| crystal | symmetry | case | method | remark | result |
|---|---|---|---|---|---|
| bare W(100) | - | one impact of a neutral 8 eV He atom, incident along the normal, on a line that passes 1.46 Å from W at the top and 1.59 Å from W at the top, slab at 0 K | r²SCAN molecular dynamics | one trajectory, not a mean | greatest depth of the He (below the host's highest atom, negative above it) 0.12 Å; closest approach of the projectile to any W atom 1.49 Å; greatest recoil energy of any of the slab's W atoms 0.25 eV |
| pristine iridium (111) substrate | - | C atom (in CO; bonded to O, and to Ir of the surface) of reacted COS (split into CO (on Ir) and S (on Ir)), areal coverage of 0.98 per square nanometer | r²SCAN+rVV10 | other products may be lower | bond length C-O 1.15 Å; bond length C-Ir (to the surface) 1.83 Å; height above the adsorbate-free surface's top heavy atom 2.1 Å |
| zero-bias (short-circuit) capacitor with W(110) contacts on both faces of a P42/nmc Hf0.5Zr0.5O2(100) layer | - | 8 cation planes thick, ordered alloy, clamped to the polar phase's lattice, pseudocubic indices, fourfold axis in the plane along the polar phase's long axis, bcc W strained to fit the film, abrupt single-domain model, at the wider of its two interfaces | r²SCAN+rVV10 | not checked against measurements | areal density of contacts from the film's O to the electrode's W 16.4 per nm²; shortest length of contacts from the film's O to the electrode's W 2.08 Å; mean length of contacts from the film's O to the electrode's W 2.16 Å; areal density of contacts from the film's Zr to the electrode's W 15.1 per nm²; shortest length of contacts from the film's Zr to the electrode's W 2.85 Å; mean length of contacts from the film's Zr to the electrode's W 3.33 Å |
| ZnS | F-43m | glide on (111) with slip vector 1/2[1-10], shuffle set, p = 10×10²⁰ cm⁻³ | LDA on r²SCAN geometries | not checked against measurements | unstable stacking fault energy (relaxed only along the normal) 972 mJ/m² |
| O2 on GaN(0001) where each top Ga atom carries either NH2 (three in four) or NH3 (one in four) | - | molecularly adsorbed at 0.95 per nm² | r²SCAN+rVV10 | the slab has an unscreened polarization field | net Bader charge on the adsorbate -0.01 e; vacuum level shift on adsorption -0.03 eV; magnitude of the adsorbate's Hirshfeld spin moment 1.98 μB |
| amorphous SiO2 with 4.1 OH per 100 Å² of surface | - | reaction O-[C6H15Si]* + MoO2Cl2 → O-MoOCl2(O[C6H15Si])* at a full inhibitor layer of butyl(dimethylamino)dimethylsilane (bound by SiMe2(nBu)(NMe2) + H* → SiC6H15* + C2H7N; 2.1 per nm²), less one molecule per cell,, in-plane cell area 1.45 nm² | HSE06-D3(BJ)//r²SCAN+rVV10 | not checked against measurements; one patch of a glass that a learned potential made; the slab has a lower form | reaction energy (from the separated reactants to the adsorbed products) -0.64 eV |
| one added water molecule (whole or as two hydroxyls) in amorphous In-Ga oxide (In:Ga = 1:2) | - | at a site beside a void where it rests at charge 0 as two hydroxyls, with O bonded to Ga at 1.86 Å, Ga at 2.09 Å, and O bonded to Ga at 1.89 Å, Ga at 2.07 Å, Fermi level at the conduction band minimum, against water vapour | hybrid DFT (HSE06) | a learned potential made the glass; not checked against measurements, and a related check on crystals missed; without dispersion; one site in one model | formation energy (charge 0) -0.91 eV |
| (Ca, Sn)-codoped w-AlN with Ca on 12.5% and Sn on 12.5% of cation sites | - | stress-free, Al36Ca6Sn6N48 SQS supercell, one configuration | r²SCAN+rVV10 | - | mean Born effective charge of N (perpendicular to c) -2.60 e; mean Born effective charge of N (along c) -2.71 e |
| bare α-Al2O3 (0001) substrate | - | Cl atom (bonded to Al, and to Al of the surface; one of 3 alike) of intact adsorbed AlCl3, areal coverage of 0.73 per square nanometer | HSE06 ΔSCF on r²SCAN+rVV10 geometries | not checked against measurements | core-level Cl 2p3/2 binding-energy shift (relative to Cl bonded to Al in gaseous AlCl3) -1.47 eV |
| the gas-phase ligand exchange ScCl3 + SiH(CH3)3 → ScHCl2 + SiCl(CH3)3 | - | - | ωB97X-D3(BJ) | - | reaction entropy at 298 K and 1 bar 10.1 J/(mol K); zero-point contribution to the reaction enthalpy -7.0 kJ/mol |
| short-circuited Rh/PbTiO3/Rh heterostructure (tetragonal P4mm film, all layers (001)-oriented) | - | 17 cation planes thick, ending in TiO2, fcc Rh strained to fit the film, abrupt single-domain model, planes counted from the interface that the polarization points away from | r²SCAN+rVV10 | not checked against measurements | density of states at the Fermi level in cation plane 13 0.20 per eV per cation; density of states at the Fermi level in cation plane 14 0.0046 per eV per cation; density of states at the Fermi level in cation plane 15 0.45 per eV per cation; density of states at the Fermi level in cation plane 16 0.030 per eV per cation; density of states at the Fermi level in cation plane 17 0.12 per eV per cation |
| [Hg(NH3)5]²⁺(aq) | - | trigonal-bipyramidal geometry, singlet state | B3LYP-D4/C-PCM with no outer waters | - | shortest bond length from Hg to ammonia 2.352 Å; longest bond length from Hg to ammonia 2.470 Å |